* a bilayer of HfSSe (S-Hf-Se from the bottom) on HfSSe (Se-Hf-S from the bottom) sliding from AcB CaB to AcB AbC stacking, sites lettered from the bottom, anions in capitals: optB86b-vdW (remark: not checked against measurements; sensitive to the choice of valence shells) FK-model line energy of a shear stacking boundary 0.634 eV/nm, tensile domain-wall energy per unit length in the FK model 0.998 eV/nm, tensile domain wall width (Frenkel-Kontorova model) 7.30 nm